Computed values

- CoAs2O6 in P-31m: r²SCAN+U mean free path at which the normalized cumulative κph reaches 0.5 at 300 K in r²SCAN+U BTE calculations 49.7 nm, four-phonon contribution to the total scattering rate of heat-carrying phonons at 300 K (BTE, r2SCAN+U) 4.5 %
- murdochite-type Ni6MnO8 in Fm-3m: r²SCAN+U mean free path at which the normalized cumulative κph reaches 0.5 at 300 K in r²SCAN+U BTE calculations 121.8 nm, four-phonon contribution to the total scattering rate of heat-carrying phonons at 300 K (BTE, r2SCAN+U) 5.0 %
- Ba2SrY2Cu2PtO10 in C2/m: r²SCAN+U mean free path at which the normalized cumulative κph reaches 0.5 at 300 K in r²SCAN+U BTE calculations 22.5 nm, four-phonon contribution to the total scattering rate of heat-carrying phonons at 300 K (BTE, r2SCAN+U) 6.8 %
- PbFeO(BO3) in Pnma: r²SCAN+U mean free path at which the normalized cumulative κph reaches 0.5 at 300 K in r²SCAN+U BTE calculations 36.6 nm, four-phonon contribution to the total scattering rate of heat-carrying phonons at 300 K (BTE, r2SCAN+U) 8.1 %
- pyrophanite (MnTiO3) in R-3: r²SCAN+U mean free path at which the normalized cumulative κph reaches 0.5 at 300 K in r²SCAN+U BTE calculations 46.8 nm, four-phonon contribution to the total scattering rate of heat-carrying phonons at 300 K (BTE, r2SCAN+U) 7.0 %
- Sr2Mn2O5 in Pbam: r²SCAN+U mean free path at which the normalized cumulative κph reaches 0.5 at 300 K in r²SCAN+U BTE calculations 20.1 nm, four-phonon contribution to the total scattering rate of heat-carrying phonons at 300 K (BTE, r2SCAN+U) 7.8 %
- Mg30MnCrO32 in P4/mmm: r²SCAN+U mean free path at which the normalized cumulative κph reaches 0.5 at 300 K in r²SCAN+U BTE calculations 321.8 nm, four-phonon contribution to the total scattering rate of heat-carrying phonons at 300 K (BTE, r2SCAN+U) 3.5 %
- YCr(BO3)2 in R-3: r²SCAN+U mean free path at which the normalized cumulative κph reaches 0.5 at 300 K in r²SCAN+U BTE calculations 62.8 nm, four-phonon contribution to the total scattering rate of heat-carrying phonons at 300 K (BTE, r2SCAN+U) 4.0 %
- LiCrP2O7 in C2: r²SCAN+U mean free path at which the normalized cumulative κph reaches 0.5 at 300 K in r²SCAN+U BTE calculations 7.4 nm, four-phonon contribution to the total scattering rate of heat-carrying phonons at 300 K (BTE, r2SCAN+U) 37.6 %
- Mg3NiO4 in Pm-3m: r²SCAN+U mean free path at which the normalized cumulative κph reaches 0.5 at 300 K in r²SCAN+U BTE calculations 196.6 nm, four-phonon contribution to the total scattering rate of heat-carrying phonons at 300 K (BTE, r2SCAN+U) 6.0 %
- grattarolaite (Fe3O3(PO4)): r²SCAN+U mean free path at which the normalized cumulative κph reaches 0.5 at 300 K in r²SCAN+U BTE calculations 18.3 nm, four-phonon contribution to the total scattering rate of heat-carrying phonons at 300 K (BTE, r2SCAN+U) 27.9 %
- Cu6CoO8Cl in Fm-3m: r²SCAN+U mean free path at which the normalized cumulative κph reaches 0.5 at 300 K in r²SCAN+U BTE calculations 47.9 nm, four-phonon contribution to the total scattering rate of heat-carrying phonons at 300 K (BTE, r2SCAN+U) 8.7 %